Calculated properties

* MgIn, (110) film, about 9 Å thick ({100} on the underlying cubic axes), with Cd for the outermost In: GGA-PBE density of states within about 0.2 eV of the Fermi energy 0.491 states/eV per atom
* NaMg4Sc (space group F-43m, No. 216), Hf_Sc defect, 1 in every 4 substituted: GGA-PBEsol cell length a 8.359 Å, ⟨dNN⟩ (dopant site, 16-fold coordination) 3.463 Å, relative variation of the volume per atom -1.422 %
* aluminum tantalate(001) slab (space group C2/m, No. 12), 12.3 Å slab: GGA-PBE electron affinity 2.84 eV
* PdAuSn8 (space group C222, No. 21): GGA-PBEsol average volume per atom 24.1 Å³ per atom
* pyrochlore lanthanum dititanate, Nb_Ti defect, 1 in every 8 substituted: r2SCAN meta-GGA net magnetic moment of the simulation cell (spin only) 1 Bohr magnetons, highest spin moment of any atom 0.396 Bohr magnetons
* lithium hexafluorohafnate(11-20) slab (space group P-31m, No. 162), 5.0 Å slab: HSE06@PBE theoretical electronic band gap 9.20 eV
* titanium monosilicide, slab cut parallel to the (100) plane, thickness ~10 Å, C replacing the outermost Si atoms: GGA-PBEsol nearest-neighbor distance averaged over all atoms 2.230 Å, vertical distance between the top and bottom atoms 7.784 Å, distance from a substituted site to the nearest host atom in the film 2.058 Å
* lithium titanium silicate (space group P4/nmm, No. 129): GGA-PBEsol average volume per atom 10.1 Å³ per atom
* WMoC2 (space group Pmm2, No. 25), Nb_Mo defect, doped with 25% niobium: GGA-PBE density of states within about 0.4 eV of the Fermi energy 0.267 states/eV per atom
* cubic BaF2 (space group Fm-3m): HSE06@PBE theoretical largest Eg near the Fermi energy 8.855 eV, theoretical occupied-unoccupied gap 8.855 eV [experimental value: band gap 10.5 eV]
* ilmenite-type zinc metatitanate (space group R-3, No. 148), V_O^× defect, 40 atoms per supercell, pure elements as reference: GGA-PBEsol formation enthalpy 4.97 eV
* ZrMoSe2Te2 (space group Pm, No. 6), 2D form, 1 layer thick: r2SCAN meta-GGA WF 4.97 eV
* Rb2TeS (space group P3, No. 143), Bi_Te defect (site 3 of 3), 1 in every 9 substituted: GGA-PBE cell length a 9.662 Å, length of lattice vector c 6.404 Å, mean nearest-neighbor distance dNN of the dopant site 2.568 Å, relative variation of the volume per atom 0.665 %
* NaI, (110) film, about 11 Å thick, with Rb for the outermost Na: HSE06@PBE theoretical electronic band gap 4.01 eV
* LaSi2TaO8(100) slab (space group I-4m2, No. 119), 6.9 Å slab: GGA-PBE ionization energy 7.32 eV
* cesium triiodide(001) slab (space group Pnma, No. 62), 15.7 Å slab: SCAN electron affinity 4.18 eV
* Mg2AsI (space group P3m1, No. 156), with -0.75% equibiaxial strain parallel to (0001) in the ordered crystal's frame: GGA-PBEsol theoretical largest Eg near the Fermi energy 0.771 eV, theoretical occupied-unoccupied gap 0.771 eV
* Ta2VC3(010) slab (space group Immm, No. 71), 4.4 Å slab: GGA-PBE (remark: doubtful) density of states within about 0.2 eV of the Fermi energy 0.395 states/eV per atom
* TiPtSSe3 (space group P3m1, No. 156): GFN1-xTB (tight binding) (remark: doubtful: it relaxed to a cell whose proportions differ from the given one's by over 8%) density of states within about 0.4 eV of the Fermi energy 0.903 states/eV per atom
* cadmium pyrovanadate(110) slab (space group C2/m, No. 12), 16.6 Å slab: vdW-DF electron affinity 4.60 eV
* tungsten difluoride dioxide (space group Pmc21, No. 26), 2D form, 2-layer stack: rev-vdW-DF2 (remark: doubtful) nearest-neighbor distance averaged over all atoms 1.820 Å, vertical distance between the top and bottom atoms 11.11 Å, mean interlayer spacing ⟨d⟩ 7.419 Å
* TaWS4 (space group Cm, No. 8), 2D form, 1 layer thick: optB88-vdW ΔHf -1.05 eV atom⁻¹
* GeSi7 (space group R3m, No. 160), Sb_Ge defect, 1 in every 4 substituted: DFT-LDA (remark: doubtful) length of lattice vector c 37.71 Å
* ThRhGa (space group P-62m, No. 189): DFT-LDA density of states within about 0.4 eV of the Fermi energy 0.655 states/eV per atom